DFT results

1. CuPt-ordered In<sub>0.5</sub>Ga<sub>0.5</sub>P: HSE06@PBE computed smallest direct gap 1.454 eV; vs observed: band gap = 1.85 eV (CuPt-ordered, 298 K, ordered alloy, smallest gap observed)
2. Heusler Rh2CuSn (space group Fm-3m), +3.6% biaxial strain in the (001) plane: DFT-PBE (remark: without LO-TO splitting) highest zone-center phonon 188 cm⁻¹
3. KLaMnO<sub>4</sub> (space group P4/nmm): PBE+U magnetic moment 0.43 μB per atom
4. BaCa<sub>3</sub>O (space group Pm-3m): DFT-PBE density of states within about 0.2 eV of the Fermi level 0.646 states/eV per atom
5. CrIn<sub>6</sub>O<sub>12</sub> (space group R-3): DFT-PBEsol volume 11.9 Å³ per atom
6. AlB2N3 (space group Cm): r2SCAN+rVV10 volume 8.9 Å³ per atom
7. BiLiO<sub>3</sub> (space group R-3c): revTPSS (remark: doubtful) hole mass (harmonic mean over directions) 2.712 m_e
8. zinc-blende CSn: SCAN volume 16.2 Å³ per atom
9. Mo<sub>6</sub>PbS<sub>4</sub>Se<sub>4</sub> (space group P-1), (001) biaxial strain, ε = -0.5%: GFN1-xTB (tight binding) (remark: doubtful: the average over energy may be far from the value at the Fermi level itself, and can even change the other way) density of states within about 0.4 eV of the Fermi level 0.635 states/eV per atom
10. Br<sub>2</sub>IK<sub>3</sub> (space group P-6m2): HSE06@PBE computed band gap 4.47 eV
11. ordered W<sub>0.5</sub>Mo<sub>0.5</sub>O<sub>3</sub> (space group P4mm), (001) biaxial strain, ε = +2.4%: PET-OMat-S (machine-learned potential) volume 14.8 Å³ per atom
12. O<sub>4</sub>TiW (space group C2/m), (001) plane strained biaxially by -1.5%, remaining dimensions unchanged: DFT-PBE mean distance to the nearest neighbour 1.944 Å, shortest distance from Ti to its first shell of neighbours 1.908 Å, longest distance from Ti to its first shell of neighbours 1.977 Å